First-principles data

Within harmonic transition-state theory on rev-vdW-DF2, the reaction Al(acac)Cl2* → Al(acac)Cl* + Cl* on Al-terminated θ-CuAl2(001) (acac: acetylacetonate) (remark: this method missed its lab check on barriers; the surface itself rearranges) is found to have a log10 of the backward rate constant in s⁻¹ (300 °C, per site at unit coverages) of 9.4.
the reaction Mo((CH3)3CN)2(NH)* → Mo((CH3)3CN)2* + NH* on Mo/N-terminated β-Mo2N(001) was studied in harmonic transition-state theory on optB88-vdW//rev-vdW-DF2 (remark: the same calculation in rev-vdW-DF2 missed its lab check on barriers; the program warned about an electronic state), where its log10 of the backward rate constant in s⁻¹ (300 °C, per site at unit coverages) equals -0.2.
SiI3N(CH3)2_ads → SiI2N(CH3)2_ads + I_ads on silicon-terminated tetragonal WSi2(112) was studied in harmonic transition-state theory on RPBE//rev-vdW-DF2, where its log10 of the backward rate constant in s⁻¹ (300 °C, per site at unit coverages) equals -3.8 and its log10 of the reaction probability per collision from the gas (300 °C) equals -13.1.
Within harmonic transition-state theory on RPBE//rev-vdW-DF2, Mo(C2H5)Cl3(ads) → Mo(C2H4)Cl3(ads) + H(ads) on the Mo(110) surface is found to have a log10 of the backward rate constant in s⁻¹ (300 °C, per site at unit coverages) of 1.9.
scission of Si2Cl6* into SiCl2SiCl3* and Cl* on the (011) face of PtSi terminated by Si (axes b < a < c) was studied in harmonic transition-state theory on RPBE//rev-vdW-DF2, where its log10 of the backward rate constant in s⁻¹ (300 °C, per site at unit coverages) equals -6.5 and its log10 of the reaction probability per collision from the gas (300 °C) equals -15.4.
ZnO* dissociation to Zn* and O* on the Ru(0001) surface was studied in harmonic transition-state theory on RPBE//rev-vdW-DF2 (remark: no saddle, as the path falls straight to the products; a reactant or product has no intact minimum), where its log10 of the backward rate constant in s⁻¹ (300 °C, per site at unit coverages) equals 7.9.
the elementary step *H2O + *I → *HI + *OH on the Si-terminated RhSi(011) surface (MnP structure, b < a < c) was studied in harmonic transition-state theory on r2SCAN+rVV10//rev-vdW-DF2 (remark: the same calculation in rev-vdW-DF2 missed its lab check on barriers; the saddle is mainly another motion than the bond's breaking), where its log10 of the backward rate constant in s⁻¹ (300 °C, per site at unit coverages) equals 11.0.
Within harmonic transition-state theory on RPBE//rev-vdW-DF2, the reaction Si(CH3)3(N(C(CH3)(NCH(CH3)2))(CH(CH3)2))* → Si(CH3)2(N(C(CH3)(NCH(CH3)2))(CH(CH3)2))* + CH3* on Cu(111) (remark: the surface itself rearranges) is found to have a log10 of the backward rate constant in s⁻¹ (300 °C, per site at unit coverages) of -0.6 and a log10 of the reaction probability per collision from the gas (300 °C) of -36.9.
the reaction MoO2Br2* → MoO2Br* + Br* on Si-terminated hexagonal MoSi2(10-11) was studied in harmonic transition-state theory on r2SCAN+rVV10//rev-vdW-DF2 (remark: the same calculation in rev-vdW-DF2 missed its lab check on barriers; the surface itself rearranges), where its log10 of the backward rate constant in s⁻¹ (300 °C, per site at unit coverages) equals 7.3.
the reaction Al(dmap)Cl* → Al(dmap)* + Cl* on Al/Ni-terminated NiAl(110) (dmap: 1-dimethylamino-2-propoxide) was studied in harmonic transition-state theory on RPBE//rev-vdW-DF2 (remark: a lower minimum than the products' lies just after the saddle), where its log10 of the backward rate constant in s⁻¹ (300 °C, per site at unit coverages) equals 12.3.
Within harmonic transition-state theory on r2SCAN+rVV10//rev-vdW-DF2, CH3CH(CH3)O* dissociation into CH3C(CH3)O* and H* on the Si-terminated C49-TiSi2(021) surface (a < c < b) (remark: the same calculation in rev-vdW-DF2 missed its lab check on barriers; the surface itself rearranges) is found to have a log10 of the backward rate constant in s⁻¹ (300 °C, per site at unit coverages) of 3.9.
Within harmonic transition-state theory on optB88-vdW//rev-vdW-DF2, the surface reaction SiI2N(CH3)2_ads → N(CH3)2_ads + SiI2_ads on NbSi2(10-12), Si termination (remark: the same calculation in rev-vdW-DF2 missed its lab check on barriers; the surface itself rearranges) is found to have a log10 of the backward rate constant in s⁻¹ (300 °C, per site at unit coverages) of 7.6.
Within harmonic transition-state theory on rev-vdW-DF2, the reaction HBr* → Br* + H* on N/Ti-terminated TiN(100) (remark: this method missed its lab check on barriers; no saddle was found on the path; a reactant or product has no intact minimum) is found to have a log10 of the backward rate constant in s⁻¹ (300 °C, per site at unit coverages) of 3.1.
the reaction Ni(PF3)4* → Ni(PF3)3* + PF3* on Si-terminated NiSi2(111) was studied in harmonic transition-state theory on RPBE//rev-vdW-DF2 (remark: only an estimate, as no saddle converged), where its log10 of the backward rate constant in s⁻¹ (300 °C, per site at unit coverages) equals 2.5 and its log10 of the reaction probability per collision from the gas (300 °C) equals -22.0.
the reaction Al(Me-amd)I* → Al(Me-amd)* + I* on Al/Rh-terminated RhAl(110) (Me-amd: N,N'-dimethylacetamidinate) was studied in harmonic transition-state theory on optB88-vdW//rev-vdW-DF2 (remark: the same calculation in rev-vdW-DF2 missed its lab check on barriers), where its log10 of the backward rate constant in s⁻¹ (300 °C, per site at unit coverages) equals 9.4.
Within harmonic transition-state theory on optB88-vdW//rev-vdW-DF2, SiHI3* → SiHI2* + I* on Co/Si-terminated CoSi(100) (remark: the same calculation in rev-vdW-DF2 missed its lab check on barriers; the barrier may be too low, as DFT didn't follow the whole path; it probably has a faster way to split) is found to have a log10 of the backward rate constant in s⁻¹ (300 °C, per site at unit coverages) of 6.5 and a log10 of the reaction probability per collision from the gas (300 °C) of 0.0.
Within harmonic transition-state theory on RPBE//rev-vdW-DF2, Si2H6* → SiH3SiH2* + H* on Ir(111) precovered with 7.8 Si/nm² (A = 1.03 nm²) is found to have a log10 of the backward rate constant in s⁻¹ (300 °C, per site at unit coverages) of 1.2 and a log10 of the reaction probability per collision from the gas (300 °C) of -7.8.
Within harmonic transition-state theory on rev-vdW-DF2, SiH4* decomposition to SiH3* and H* on the (111) face of rhodium carrying 1.3 acetylacetonate groups per square nanometer (1.57 nm² cell, acac: acetylacetonate) (remark: this method missed its lab check on clean surfaces' barriers; a bond is so stretched that an adsorbate may be little more than its pieces; an adsorbed state may be short-lived; the path may rise further; only an estimate, as no saddle converged; further bonds break past the saddle) is found to have a log10 of the backward rate constant in s⁻¹ (300 °C, per site at unit coverages) of -9.3.
Within harmonic transition-state theory on RPBE//rev-vdW-DF2, WO2Cl2(ads) → WOCl2(ads) + O(ads) on the W(110) surface (remark: the saddle has no imaginary mode on a rigid slab; it probably has a faster way to split; further bonds break past the saddle) is found to have a log10 of the backward rate constant in s⁻¹ (300 °C, per site at unit coverages) of 4.4 and a log10 of the reaction probability per collision from the gas (300 °C) of 0.0.
Within harmonic transition-state theory on optB88-vdW//rev-vdW-DF2, the reaction Hf(NH2)I2* → Hf(NH2)I* + I* on Hf/N-terminated HfN(100) (remark: the same calculation in rev-vdW-DF2 missed its lab check on barriers; the program warned about an electronic state) is found to have a log10 of the backward rate constant in s⁻¹ (300 °C, per site at unit coverages) of 10.8.
Within harmonic transition-state theory on RPBE//rev-vdW-DF2, the reaction Si2H6* → SiH3SiH2* + H* on Ni/Si-terminated NiSi(111) precovered with 2.6 Si per nm² (1.16 nm² cell) is found to have a log10 of the backward rate constant in s⁻¹ (300 °C, per site at unit coverages) of 1.3 and a log10 of the reaction probability per collision from the gas (300 °C) of -10.0.
Within harmonic transition-state theory on r2SCAN+rVV10//rev-vdW-DF2, the elementary step SiHBr* + * → SiBr* + H* on TaSi2(10-12) with Si termination (remark: the same calculation in rev-vdW-DF2 missed its lab check on barriers) is found to have a log10 of the backward rate constant in s⁻¹ (300 °C, per site at unit coverages) of 10.1.
Within harmonic transition-state theory on RPBE//rev-vdW-DF2, the elementary step SiCl3CH3* + * → SiCl2CH3* + Cl* on Mo3Si(110) with Si termination is found to have a log10 of the backward rate constant in s⁻¹ (300 °C, per site at unit coverages) of 1.5 and a log10 of the reaction probability per collision from the gas (300 °C) of -13.7.
Within harmonic transition-state theory on rev-vdW-DF2, the reaction Al(CH3)2* + TaBr5* → Al(CH3)2Br* + TaBr4* on the Al-terminated Al3Ta(110) surface (remark: this method missed its lab check on barriers) is found to have a log10 of the backward rate constant in s⁻¹ (300 °C, per site at unit coverages) of 0.2.